Relaxed structures from a DFT study of interstitial B at the Si core of the Frank partial of vacancy type in SiC (P63mc)

They can include metastable forms and reference structures, such as a clean host or a free molecule. Learned potentials proposed many of the starting structures, and made any amorphous part.

The defect in the dipole's cell (BC360Si360, charge -2, net moment 1 μB), relaxed in r2SCAN:
721
Lattice="15.9459 -19.0004 0.0069 16.0182 19.0004 0.1043 0 0 12.3107" pbc="T T T"
C 15.936 -9.073 0.031
Si 19.471 -8.439 0.046
C 14.192 -6.487 0.045
C 21.251 -9.001 0.051
Si 24.798 -8.037 0.067
C 19.472 -6.556 0.063
Si 15.978 -5.929 0.059
Si 21.227 -5.877 0.069
C 16.023 -4.06 0.086
C 21.23 -4.023 0.084
C 10.706 -3.707 0.06
Si 17.789 -3.438 0.087
Si 22.968 -3.352 0.099
Si 12.546 -3.335 0.09
C 17.86 -1.566 0.108
C 23.081 -1.507 0.136
Si 16.126 -0.934 0.125
Si 21.322 -0.924 0.116
C 16.113 0.931 0.142
C 21.236 0.912 0.117
Si 19.52 1.543 0.12
C 8.989 2.865 0.115
C 24.702 3.13 0.135
C 14.291 3.411 0.14
C 19.488 3.419 0.108
Si 10.734 3.748 0.143
Si 21.254 3.976 0.099
Si 16.034 4.056 0.123
C 10.69 5.606 0.109
Si 7.12 5.747 0.065
C 16.011 5.931 0.104
Si 12.46 6.378 0.108
Si 17.776 6.567 0.096
C 7.129 7.653 0.065
C 12.47 8.256 0.092
C 17.77 8.462 0.083
Si 10.662 8.687 0.085
Si 15.994 9.079 0.085
C 10.663 10.567 0.071
C 12.686 -1.51 0.164
Si 10.978 -0.869 0.219
Si 14.384 1.551 0.175
C 11.04 0.92 0.276
Si 9.221 1.024 0.389
Si 24.287 1.374 0.476
Si 6.355 0.229 1.225
C 7.997 -3.319 1.408
Si 4.457 -2.307 1.427
C 4.496 -0.358 1.355
C 16.793 -16.752 1.489
C 18.624 -14.2 1.527
C 13.24 -14.035 1.52
Si 15.035 -13.489 1.526
C 15.046 -11.568 1.548
C 9.736 -11.093 1.53
Si 13.288 -10.821 1.544
C 7.945 -8.387 1.507
Si 11.513 -8.147 1.542
C 6.164 -5.676 1.482
Si 7.969 -5.226 1.466
C 2.631 -2.903 1.459
Si 0.797 0.323 1.452
C 6.352 2.285 1.481
Si 2.668 2.877 1.48
Si 20.409 -13.519 1.551
C 20.404 -11.59 1.576
Si 18.61 -10.998 1.564
C 18.597 -9.1 1.58
C 13.266 -8.927 1.557
C 23.926 -8.75 1.605
Si 16.829 -8.457 1.576
Si 22.118 -8.31 1.596
C 16.839 -6.569 1.596
C 22.114 -6.448 1.606
C 11.517 -6.264 1.556
Si 18.605 -5.939 1.604
Si 13.337 -5.831 1.586
Si 23.867 -5.725 1.615
C 18.634 -4.069 1.624
C 13.393 -3.982 1.625
C 23.843 -3.919 1.624
Si 15.178 -3.417 1.63
Si 20.386 -3.409 1.625
Si 9.815 -3.011 1.603
Si 25.481 -2.97 1.615
C 29.114 -2.932 1.598
C 20.459 -1.554 1.647
Si 24.2 -1.11 1.621
C 30.919 -0.305 1.582
C 25.305 0.417 1.644
Si 27.204 0.523 1.595
C 27.379 2.518 1.613
Si 29.193 3.023 1.608
Si 8.039 3.308 1.629
C 22.083 3.384 1.648
C 8.032 5.218 1.616
C 23.933 5.673 1.634
C 13.373 5.843 1.65
C 18.643 5.929 1.636
Si 25.759 6.004 1.627
Si 9.78 6.099 1.64
Si 15.129 6.537 1.642
Si 20.423 6.498 1.63
C 9.8 7.982 1.626
Si 7.985 8.375 1.606
C 15.124 8.425 1.627
C 20.42 8.387 1.619
Si 23.995 8.718 1.62
Si 13.33 8.947 1.627
Si 18.659 9.073 1.62
C 13.318 10.847 1.613
C 18.642 10.974 1.608
Si 11.508 11.311 1.607
Si 22.202 11.411 1.606
Si 16.859 11.633 1.608
C 11.49 13.227 1.599
C 16.842 13.555 1.596
Si 13.215 14.098 1.599
Si 18.638 14.173 1.586
Si 14.975 16.758 1.582
C 15.269 -1.553 1.666
Si 13.546 -0.914 1.699
Si 18.716 -0.936 1.652
C 13.562 0.928 1.727
C 18.675 0.928 1.661
Si 22.159 1.52 1.657
Si 16.951 1.561 1.677
C 11.678 3.323 1.692
C 16.892 3.44 1.662
Si 23.875 3.83 1.653
Si 13.411 3.991 1.677
Si 18.646 4.049 1.651
C 9.947 -1.178 1.788
Si 11.825 1.508 1.789
C 8.762 -0.069 2.039
C 7.283 -0.562 2.609
Si 7.179 -2.512 2.902
Si 3.569 0.304 2.93
C 14.056 -16.691 3.037
Si 15.879 -16.099 3.034
Si 8.847 -7.851 3.046
C 8.831 -5.949 3.023
Si 5.312 -4.949 3.014
C 5.346 -3.004 2.975
C 1.731 -0.325 2.976
C 3.593 2.237 3.01
Si 5.407 2.907 3.03
C 15.921 -14.171 3.06
Si 17.716 -13.557 3.07
Si 12.388 -13.295 3.063
C 17.721 -11.638 3.097
C 12.391 -11.378 3.08
Si 15.945 -10.969 3.092
Si 21.266 -10.887 3.123
Si 10.64 -10.568 3.071
C 15.935 -9.073 3.109
C 21.252 -9.002 3.13
C 10.602 -8.674 3.076
Si 14.177 -8.365 3.102
Si 19.473 -8.436 3.124
Si 24.801 -8.042 3.149
C 19.477 -6.551 3.14
C 14.192 -6.487 3.123
Si 15.978 -5.929 3.137
Si 21.234 -5.868 3.146
Si 10.659 -5.572 3.094
C 10.706 -3.707 3.138
Si 28.164 -2.322 3.139
C 28.101 -0.271 3.127
Si 29.976 0.352 3.123
C 5.388 4.87 3.082
Si 7.12 5.747 3.143
C 7.13 7.652 3.143
C 10.666 10.564 3.149
C 21.303 10.847 3.147
Si 14.174 11.558 3.15
Si 19.538 11.584 3.145
C 14.147 13.496 3.139
C 19.528 13.506 3.128
Si 15.928 14.189 3.133
C 15.909 16.116 3.12
Si 17.73 16.751 3.102
C 24.803 -6.179 3.153
Si 26.518 -5.253 3.151
C 16.023 -4.06 3.165
C 21.246 -4.009 3.158
Si 17.788 -3.437 3.165
Si 12.545 -3.335 3.167
Si 22.988 -3.321 3.156
C 26.491 -3.327 3.151
C 17.857 -1.566 3.188
C 12.685 -1.51 3.241
C 23.143 -1.436 3.16
Si 16.125 -0.934 3.205
Si 21.348 -0.907 3.171
C 16.116 0.931 3.222
C 21.26 0.916 3.193
Si 24.465 1.251 3.202
Si 19.539 1.542 3.198
C 8.988 2.865 3.192
C 24.72 3.106 3.154
Si 26.55 3.322 3.153
C 14.291 3.412 3.219
C 19.489 3.419 3.19
Si 10.734 3.748 3.221
Si 21.254 3.979 3.19
Si 16.034 4.056 3.202
C 26.613 5.257 3.163
C 10.69 5.606 3.186
C 16.011 5.931 3.183
C 21.277 5.851 3.175
Si 23.076 6.337 3.168
Si 12.461 6.377 3.186
Si 17.776 6.567 3.175
C 23.076 8.213 3.161
C 12.471 8.255 3.17
C 17.769 8.462 3.161
Si 10.663 8.685 3.163
Si 21.322 8.953 3.158
Si 15.994 9.079 3.163
C 15.974 10.982 3.15
Si 10.977 -0.869 3.297
Si 14.386 1.551 3.254
C 11.039 0.92 3.354
Si 9.22 1.024 3.467
Si 6.355 0.229 4.303
C 4.497 -0.358 4.434
Si 7.969 -5.226 4.544
C 7.997 -3.319 4.486
C 2.63 -2.903 4.537
Si 4.457 -2.307 4.505
Si 0.797 0.323 4.528
C 16.793 -16.752 4.566
C 18.624 -14.201 4.605
C 13.245 -14.032 4.598
Si 15.037 -13.487 4.604
Si 20.409 -13.519 4.628
C 15.048 -11.567 4.626
C 9.736 -11.092 4.607
Si 18.609 -10.997 4.642
Si 13.29 -10.82 4.622
C 13.267 -8.926 4.635
C 7.946 -8.384 4.587
Si 11.513 -8.146 4.621
C 11.517 -6.263 4.634
C 6.164 -5.675 4.56
C 25.351 0.442 4.629
C 6.352 2.285 4.559
Si 2.668 2.877 4.558
C 20.404 -11.591 4.653
C 18.597 -9.099 4.657
C 23.925 -8.752 4.684
Si 16.829 -8.457 4.653
Si 22.119 -8.307 4.673
C 16.84 -6.568 4.673
C 22.116 -6.443 4.683
Si 18.608 -5.937 4.68
Si 13.336 -5.831 4.664
Si 23.866 -5.71 4.688
C 18.64 -4.067 4.699
C 13.392 -3.982 4.702
C 23.843 -3.897 4.692
Si 15.177 -3.417 4.707
Si 20.394 -3.403 4.698
Si 9.815 -3.011 4.681
Si 25.485 -2.954 4.691
C 29.116 -2.934 4.677
C 15.266 -1.553 4.743
C 20.48 -1.548 4.709
Si 24.222 -1.065 4.683
Si 18.729 -0.936 4.722
C 30.917 -0.306 4.656
Si 27.221 0.525 4.666
C 18.688 0.926 4.738
Si 22.268 1.468 4.725
C 27.388 2.528 4.685
Si 29.197 3.027 4.685
Si 8.039 3.308 4.706
C 22.112 3.344 4.712
C 16.893 3.439 4.741
Si 23.894 3.8 4.693
Si 18.647 4.048 4.729
C 8.032 5.218 4.694
C 23.94 5.657 4.696
C 13.372 5.843 4.728
C 18.642 5.929 4.715
Si 25.762 6.004 4.703
Si 9.78 6.1 4.718
Si 15.129 6.537 4.72
Si 20.42 6.501 4.71
C 9.8 7.983 4.704
Si 7.984 8.374 4.685
C 15.124 8.424 4.705
C 20.418 8.389 4.699
Si 23.996 8.723 4.699
Si 13.331 8.946 4.705
Si 18.658 9.074 4.699
C 13.319 10.845 4.691
C 18.641 10.975 4.686
Si 11.51 11.308 4.688
Si 22.203 11.413 4.684
Si 16.858 11.634 4.687
C 11.495 13.222 4.684
C 16.841 13.555 4.674
Si 13.216 14.096 4.679
Si 18.638 14.173 4.664
Si 14.976 16.757 4.66
Si 13.544 -0.914 4.777
C 13.561 0.928 4.805
Si 16.96 1.561 4.754
C 11.678 3.323 4.77
Si 13.41 3.991 4.755
C 9.947 -1.178 4.866
Si 11.825 1.508 4.866
C 8.762 -0.069 5.116
C 7.283 -0.562 5.687
Si 7.179 -2.512 5.98
Si 3.568 0.304 6.008
C 14.057 -16.69 6.115
Si 15.879 -16.098 6.113
C 15.922 -14.171 6.138
Si 17.716 -13.557 6.148
Si 12.39 -13.294 6.141
Si 10.64 -10.57 6.149
Si 8.847 -7.851 6.126
C 8.831 -5.949 6.102
Si 5.312 -4.95 6.092
C 5.346 -3.004 6.053
C 1.729 -0.325 6.054
Si 24.48 1.261 6.074
C 3.592 2.237 6.087
Si 5.406 2.907 6.108
C 17.721 -11.637 6.174
C 12.392 -11.377 6.157
Si 15.945 -10.969 6.17
Si 21.266 -10.886 6.2
C 15.935 -9.073 6.186
C 21.252 -9 6.207
C 10.602 -8.674 6.155
Si 14.177 -8.365 6.18
Si 19.473 -8.436 6.201
Si 24.8 -8.038 6.225
C 19.477 -6.55 6.217
C 14.192 -6.487 6.2
C 24.801 -6.173 6.226
Si 15.979 -5.929 6.214
Si 21.234 -5.866 6.222
Si 10.659 -5.572 6.173
Si 26.517 -5.246 6.23
C 16.023 -4.06 6.24
C 21.247 -4.007 6.233
C 10.706 -3.707 6.216
Si 17.789 -3.437 6.24
Si 12.545 -3.335 6.245
Si 22.988 -3.314 6.228
C 26.489 -3.32 6.231
Si 28.166 -2.319 6.217
C 23.144 -1.433 6.222
Si 21.351 -0.906 6.246
C 28.121 -0.271 6.196
Si 29.981 0.352 6.2
C 24.727 3.11 6.211
Si 26.553 3.323 6.227
Si 21.267 3.961 6.249
C 5.387 4.87 6.16
C 26.617 5.259 6.239
Si 7.12 5.747 6.221
C 21.282 5.839 6.244
Si 23.08 6.325 6.235
C 7.129 7.652 6.221
C 23.077 8.206 6.236
C 12.47 8.256 6.248
C 17.769 8.462 6.24
Si 10.662 8.687 6.242
Si 21.324 8.951 6.235
Si 15.993 9.079 6.241
C 10.665 10.567 6.228
C 21.304 10.845 6.225
C 15.974 10.982 6.229
Si 14.174 11.559 6.229
Si 19.539 11.584 6.222
C 14.146 13.497 6.22
C 19.528 13.506 6.206
Si 15.927 14.19 6.213
C 15.907 16.117 6.2
Si 17.729 16.751 6.181
C 17.858 -1.567 6.257
C 12.685 -1.51 6.319
Si 16.126 -0.934 6.278
C 16.117 0.93 6.297
C 21.276 0.913 6.269
Si 19.553 1.539 6.273
Si 14.386 1.551 6.33
C 8.988 2.865 6.27
C 14.291 3.411 6.296
C 19.496 3.416 6.263
Si 10.734 3.748 6.298
Si 16.034 4.056 6.279
C 10.69 5.606 6.264
C 16.01 5.931 6.261
Si 12.46 6.378 6.263
Si 17.775 6.567 6.252
Si 10.977 -0.869 6.375
C 11.039 0.92 6.431
Si 9.22 1.024 6.544
Si 6.354 0.23 7.381
C 4.496 -0.358 7.511
C 25.333 0.428 7.527
C 16.792 -16.752 7.645
C 6.164 -5.676 7.638
Si 7.969 -5.226 7.622
C 7.997 -3.319 7.564
C 2.63 -2.903 7.615
Si 4.457 -2.307 7.583
Si 0.796 0.324 7.607
C 6.352 2.285 7.637
Si 2.667 2.877 7.636
C 18.624 -14.2 7.682
C 13.243 -14.034 7.676
Si 15.036 -13.488 7.682
Si 20.409 -13.519 7.706
C 15.047 -11.567 7.704
C 20.404 -11.59 7.731
C 9.736 -11.096 7.684
Si 18.61 -10.997 7.719
Si 13.289 -10.821 7.7
C 18.597 -9.099 7.734
C 13.267 -8.927 7.713
Si 16.829 -8.457 7.73
C 7.945 -8.389 7.665
Si 11.513 -8.148 7.699
C 16.839 -6.569 7.75
C 11.517 -6.264 7.712
Si 13.337 -5.831 7.741
Si 24.211 -1.07 7.745
C 30.916 -0.303 7.736
Si 27.211 0.521 7.714
Si 23.892 3.798 7.75
Si 18.638 14.173 7.742
Si 14.973 16.76 7.74
C 23.925 -8.748 7.761
Si 22.118 -8.307 7.75
C 22.114 -6.443 7.76
Si 18.606 -5.938 7.757
Si 23.864 -5.711 7.762
C 18.635 -4.069 7.775
C 13.393 -3.982 7.78
C 23.84 -3.901 7.765
Si 15.178 -3.417 7.784
Si 20.387 -3.408 7.771
Si 9.815 -3.011 7.758
Si 25.477 -2.949 7.772
C 29.111 -2.929 7.759
C 15.269 -1.554 7.819
C 20.461 -1.554 7.774
Si 18.719 -0.937 7.793
C 18.683 0.926 7.812
Si 22.227 1.478 7.822
Si 16.956 1.561 7.829
C 27.383 2.521 7.761
Si 29.193 3.024 7.763
Si 8.039 3.308 7.784
C 11.678 3.323 7.848
C 22.107 3.348 7.788
C 16.895 3.439 7.817
Si 13.41 3.991 7.832
Si 18.65 4.047 7.801
C 8.032 5.218 7.771
C 23.94 5.652 7.766
C 13.372 5.843 7.805
C 18.644 5.928 7.791
Si 25.762 5.999 7.778
Si 9.779 6.1 7.796
Si 15.128 6.538 7.797
Si 20.425 6.493 7.783
C 9.8 7.983 7.782
Si 7.984 8.376 7.762
C 15.123 8.425 7.783
C 20.42 8.384 7.775
Si 23.996 8.715 7.776
Si 13.329 8.948 7.783
Si 18.659 9.072 7.776
C 13.317 10.848 7.77
C 18.643 10.973 7.764
Si 11.507 11.314 7.768
Si 22.203 11.411 7.762
Si 16.859 11.633 7.764
C 11.489 13.232 7.767
C 16.842 13.555 7.752
Si 13.214 14.101 7.759
C 9.947 -1.178 7.944
Si 13.546 -0.914 7.854
C 13.561 0.928 7.881
Si 11.825 1.508 7.944
C 8.762 -0.069 8.194
C 7.282 -0.562 8.765
Si 24.54 1.252 8.963
C 5.346 -3.004 9.131
Si 7.179 -2.512 9.058
C 1.728 -0.324 9.133
Si 3.568 0.305 9.086
C 14.053 -16.686 9.195
Si 15.877 -16.097 9.191
C 15.922 -14.17 9.216
Si 17.717 -13.556 9.225
Si 12.385 -13.299 9.219
C 12.388 -11.38 9.235
Si 15.946 -10.968 9.247
Si 10.638 -10.574 9.227
C 10.601 -8.677 9.233
Si 8.847 -7.853 9.203
C 8.831 -5.951 9.179
Si 5.312 -4.95 9.169
C 3.592 2.237 9.165
Si 5.406 2.907 9.186
C 5.387 4.87 9.237
C 17.721 -11.637 9.252
Si 21.266 -10.886 9.278
C 15.936 -9.073 9.263
C 21.251 -9 9.284
Si 14.178 -8.365 9.257
Si 19.471 -8.437 9.279
Si 24.798 -8.034 9.303
C 19.473 -6.554 9.295
C 14.192 -6.487 9.278
C 24.797 -6.167 9.305
Si 15.979 -5.929 9.291
Si 21.228 -5.871 9.299
Si 10.659 -5.572 9.25
Si 26.508 -5.234 9.314
C 16.024 -4.06 9.319
C 21.234 -4.016 9.308
C 10.706 -3.707 9.294
Si 17.789 -3.438 9.318
Si 12.546 -3.335 9.323
Si 22.97 -3.329 9.294
C 26.472 -3.297 9.32
Si 28.157 -2.302 9.298
C 17.861 -1.567 9.337
C 23.084 -1.467 9.264
Si 21.318 -0.925 9.31
C 28.098 -0.262 9.276
Si 29.968 0.356 9.277
C 21.253 0.907 9.339
Si 19.532 1.543 9.346
C 8.988 2.865 9.348
C 24.709 3.091 9.27
Si 26.547 3.309 9.307
C 19.494 3.417 9.341
Si 21.265 3.964 9.328
C 26.609 5.247 9.316
C 10.69 5.606 9.342
Si 7.12 5.747 9.298
C 21.283 5.836 9.323
C 16.011 5.931 9.337
Si 23.085 6.308 9.316
Si 12.46 6.378 9.341
Si 17.776 6.567 9.328
C 7.129 7.653 9.298
C 23.08 8.194 9.315
C 12.469 8.257 9.325
C 17.769 8.462 9.316
Si 10.661 8.688 9.319
Si 21.326 8.946 9.312
Si 15.993 9.079 9.318
C 10.663 10.568 9.305
C 21.305 10.842 9.302
C 15.974 10.982 9.306
Si 14.174 11.56 9.306
Si 19.54 11.582 9.3
C 14.147 13.499 9.297
C 19.529 13.505 9.284
Si 15.928 14.191 9.29
C 15.907 16.118 9.277
Si 17.728 16.751 9.258
C 12.686 -1.51 9.396
Si 16.127 -0.934 9.357
C 16.114 0.93 9.373
Si 14.385 1.551 9.407
C 14.291 3.411 9.373
Si 10.734 3.748 9.376
Si 16.034 4.056 9.355
Si 10.978 -0.869 9.452
C 11.039 0.92 9.509
Si 9.221 1.024 9.622
Si 6.355 0.23 10.459
C 7.997 -3.319 10.641
C 4.496 -0.358 10.589
B 25.282 0.467 10.571
C 16.792 -16.751 10.722
C 7.945 -8.39 10.741
C 6.164 -5.677 10.715
Si 7.969 -5.227 10.699
C 2.631 -2.903 10.692
Si 4.457 -2.307 10.66
Si 0.793 0.324 10.684
C 6.352 2.285 10.714
Si 2.667 2.877 10.713
C 18.624 -14.2 10.76
C 13.248 -14.024 10.754
Si 15.038 -13.483 10.759
Si 20.409 -13.519 10.784
C 15.049 -11.565 10.782
C 20.404 -11.59 10.808
C 9.731 -11.105 10.762
Si 18.609 -10.998 10.797
Si 13.288 -10.822 10.777
C 18.597 -9.1 10.812
C 13.267 -8.928 10.79
C 23.924 -8.749 10.838
Si 16.828 -8.457 10.808
Si 22.117 -8.306 10.828
Si 11.513 -8.147 10.776
C 16.839 -6.569 10.828
C 22.112 -6.442 10.838
C 11.517 -6.264 10.789
Si 18.605 -5.939 10.836
Si 13.337 -5.831 10.819
Si 23.862 -5.702 10.841
C 23.825 -3.883 10.848
Si 9.815 -3.011 10.836
C 29.111 -2.926 10.834
Si 23.983 -1.068 10.847
C 30.909 -0.303 10.813
Si 27.215 0.555 10.832
Si 29.197 3.039 10.845
Si 23.891 3.732 10.848
C 8.032 5.218 10.849
Si 7.984 8.376 10.839
C 13.317 10.846 10.846
C 18.642 10.974 10.841
Si 11.508 11.312 10.842
Si 22.203 11.41 10.839
Si 16.859 11.633 10.842
C 11.493 13.227 10.837
C 16.842 13.555 10.829
Si 13.214 14.101 10.834
Si 18.639 14.172 10.819
Si 14.972 16.761 10.816
C 18.636 -4.069 10.855
C 13.393 -3.982 10.857
Si 15.179 -3.417 10.862
Si 20.39 -3.411 10.854
Si 25.453 -2.915 10.852
C 15.27 -1.553 10.898
C 20.471 -1.553 10.868
Si 13.546 -0.914 10.932
Si 18.72 -0.938 10.878
C 18.675 0.926 10.889
Si 22.115 1.461 10.882
Si 16.95 1.56 10.907
C 27.388 2.556 10.854
Si 8.039 3.308 10.862
C 11.678 3.323 10.925
C 22.094 3.322 10.872
C 16.892 3.439 10.894
Si 13.411 3.991 10.909
Si 18.646 4.049 10.879
C 23.937 5.61 10.852
C 13.372 5.843 10.883
C 18.643 5.929 10.868
Si 25.755 5.987 10.857
Si 9.779 6.1 10.873
Si 15.128 6.537 10.875
Si 20.423 6.497 10.859
C 9.799 7.983 10.859
C 15.123 8.425 10.86
C 20.419 8.385 10.851
Si 23.996 8.715 10.853
Si 13.33 8.947 10.861
Si 18.659 9.072 10.852
C 9.947 -1.179 11.021
C 13.561 0.928 10.959
Si 11.825 1.508 11.021
C 23.825 0.803 11.132
C 8.762 -0.069 11.272
C 7.283 -0.562 11.842
Si 7.18 -2.512 12.135
Si 5.312 -4.95 12.247
C 5.346 -3.005 12.208
C 1.728 -0.325 12.209
Si 3.568 0.305 12.163
C 3.592 2.237 12.242
C 14.056 -16.687 12.272
Si 15.879 -16.098 12.268
C 15.922 -14.17 12.294
Si 17.717 -13.556 12.303
Si 12.385 -13.297 12.295
C 17.721 -11.637 12.33
C 12.388 -11.38 12.313
Si 15.945 -10.968 12.325
Si 10.638 -10.573 12.302
C 10.601 -8.677 12.308
Si 14.177 -8.365 12.335
Si 8.847 -7.852 12.279
C 8.831 -5.95 12.256
Si 10.659 -5.572 12.327
Si 5.406 2.907 12.263
C 5.387 4.87 12.315
Si 17.729 16.751 12.335
Si 21.266 -10.886 12.355
C 24.797 -6.17 12.378
Si 26.511 -5.24 12.375
C 26.478 -3.303 12.375
Si 28.161 -2.309 12.372
C 28.11 -0.264 12.372
Si 29.976 0.355 12.363
Si 26.545 3.319 12.398
C 26.608 5.251 12.397
C 21.279 5.844 12.397
Si 23.082 6.314 12.39
C 23.079 8.198 12.389
Si 21.325 8.947 12.389
C 21.305 10.843 12.379
C 15.974 10.982 12.383
Si 14.174 11.559 12.382
Si 19.54 11.583 12.377
C 14.147 13.498 12.372
C 19.529 13.505 12.361
Si 15.928 14.19 12.366
C 15.907 16.117 12.353
